When Ag4Ga3 (Cm) is calculated with BEEF-vdW, the density of states within about 0.4 eV of the Fermi level is 0.298 states/eV per atom.
We ran GAM on HfPTe (C2/m) and found that its density of states within about 0.4 eV of the Fermi level is 0.154 states/eV per atom.
We ran LDA on a neutral Ba vacancy (V_Ba) (8-fold site) in Al1 Ba2 Te4 (P2₁/m) (28-atom supercell) (remark: doubtful: the cells may differ in a second way, such as a distortion that only some of them made, so their differences needn't come from the stated change) and found that its density of states within about 0.4 eV of the Fermi level is 0.613 states/eV per atom.
We ran BLYP on W at the Hf position (W_Hf) in Co1 Ge2 Hf1 (P4/nmm) (1/8 substitution) and found that its density of states within about 0.4 eV of the Fermi level is 0.628 states/eV per atom.
When a neutral Nb-on-Al antisite in Nb8Al (Fmmm) (36-atom cell) is calculated with r²SCAN+SOC, the density of states within about 0.4 eV of the Fermi level is 1.089 states/eV per atom.
We ran SCAN+rVV10 on Ag6 Sn1 Zn6 (C2/m) and found that its density of states within about 0.4 eV of the Fermi level is 0.252 states/eV per atom.
When a neutral Ni vacancy (site 1 of 3) in Ca2Ni4CuGe3 (P-4m2) (30-atom cell) is calculated with HSE06, the density of states within about 0.4 eV of the Fermi level is 0.447 states/eV per atom.
When Co at the Ge position (Co_Ge) in A15 Mo₃Ge (Pm3̄n) (x_Co = 12.5%) is calculated with HSE06, the density of states within about 0.4 eV of the Fermi level is 0.426 states/eV per atom.
When a neutral N vacancy (V_N) (next to 4 Hf and 2 W) in Hf1 N2 W3 (P4mm) (24-atom supercell) is calculated with PBEsol, the density of states within about 0.4 eV of the Fermi level is 0.420 states/eV per atom.
When Ag1 Mg3 Pt12 (P4/mmm) is calculated with PBEsol, the density of states within about 0.4 eV of the Fermi level is 0.771 states/eV per atom.
We ran PBEsol on Ag2 Mg3 Rh1 (P3̄m1) and found that its density of states within about 0.4 eV of the Fermi level is 0.326 states/eV per atom.
We ran PBEsol on Cd at the Pt position (Cd_Pt) in Cr3Si-type V₃Pt (1/8 substitution) and found that its density of states within about 0.4 eV of the Fermi level is 1.214 states/eV per atom.
We ran SCAN+rVV10 on Sb at the Se position (Sb_Se) in Co3 Se4 (I4₁/amd) (1/16 substitution) and found that its density of states within about 0.4 eV of the Fermi level is 0.733 states/eV per atom.
When Al1 Au2 Ba1 Sn1 (Cmme) is calculated with r²SCAN, the density of states within about 0.4 eV of the Fermi level is 0.438 states/eV per atom.
When a neutral H interstitial defect (Hᵢ) in Te2 Ti1 (P6₃mc) (24-atom supercell) is calculated with r²SCAN+D3(BJ), the density of states within about 0.4 eV of the Fermi level is 0.428 states/eV per atom.
We ran SOGGA on a neutral W vacancy (V_W) (site 1 of 3) in S5 Se3 Ta1 W3 (P3m1) (36-atom supercell) and found that its density of states within about 0.4 eV of the Fermi level is 0.357 states/eV per atom.